Computed values

DD-PBE0 on HSE06 geometries predicts that a complex of an O interstitial and Si substituting for Hf in ferroelectric orthorhombic HfO2 (charge -1, spin 1/2, about C1 symmetry, nucleus: O with 1 Si at 1.76 Å, 1 O at 1.98 Å and 2 Hf at 2.13 to 2.26 Å, part of the defect and with the most spin) (remark: this charge is never the stable one; the electron may be partly the host's own) has an isotropic hyperfine parameter a for ¹⁷O of -68.0 MHz, a ¹⁷O dipolar hyperfine coupling T (A∥ = a_iso + 2T) of -81.5 MHz and a net spin within the atom's Voronoi cell of 0.478 electrons.